DFT results

4H-carborundum, nitrogen interstitial defect (N_i), 4H polytype, neutral, 1 unpaired electron, averaged over directions; PBEsol (partly with r²SCAN force constants) + T-matrix and Boltzmann transport (remark: the same calculation in r2SCAN missed its lab check; leaves out scattering by the defect's spin or reorientation; from a small supercell, whose images affect the defect strongly); lattice thermal conductivity at 300 K (1e17 defects/cm³) 424 W/(m K); lattice thermal conductivity at 300 K (1e18 defects/cm³) 413 W/(m K); lattice thermal conductivity at 300 K (1e19 defects/cm³) 344 W/(m K); lattice thermal conductivity at 300 K (1e20 defects/cm³) 196 W/(m K); lattice thermal conductivity at 300 K (1e21 defects/cm³) 86.7 W/(m K)